First-principles data

| crystal | symmetry | theory | result |
|---|---|---|---|
| GaLi₄O₆Sb | C2, monoclinic | r2SCAN + spin-orbit coupling | valence spin splitting 2 meV; conduction spin splitting 0.00 meV |
| C₉H₁₀BrNO | Cc, monoclinic | r2SCAN + spin-orbit coupling | valence spin splitting 5 meV; conduction spin splitting 0.00 meV |
| NaNp₃O₁₂Rb₂ | R3̄m, rhombohedral | r2SCAN + spin-orbit coupling | valence spin splitting 0.00 meV; valence spin splitting coefficient α 0.00 eV Å; conduction spin splitting 0.00 meV; conduction spin splitting coefficient α 0.00 eV Å |
| As₆BaO₂₄Zr₄ | R3̄, rhombohedral | r2SCAN + spin-orbit coupling | valence spin splitting 0.00 meV; valence spin splitting coefficient α 0.00 eV Å; conduction spin splitting 0.00 meV; conduction spin splitting coefficient α 0.00 eV Å |
| BiHRb₄ | Cmcm, orthorhombic | r2SCAN + spin-orbit coupling | valence spin splitting 0.00 meV; valence spin splitting coefficient α 0.00 eV Å; conduction spin splitting 0.00 meV; conduction spin splitting coefficient α 0.00 eV Å |
| AgB₂CsF₈ | R3̄, rhombohedral | r2SCAN + spin-orbit coupling | valence spin splitting 0.00 meV; valence spin splitting coefficient α 0.00 eV Å; conduction spin splitting 0.00 meV; conduction spin splitting coefficient α 0.00 eV Å |
| C₁₃H₁₁Cl₂N₃O₃ | P2₁, monoclinic | r2SCAN + spin-orbit coupling | valence spin splitting 0.00 meV; conduction spin splitting 0.00 meV |
| Br₈Cd₂Cs₃In | P3̄m1, trigonal | r2SCAN + spin-orbit coupling | valence spin splitting 0.00 meV; valence spin splitting coefficient α 0.00 eV Å; conduction spin splitting 0.00 meV; conduction spin splitting coefficient α 0.00 eV Å |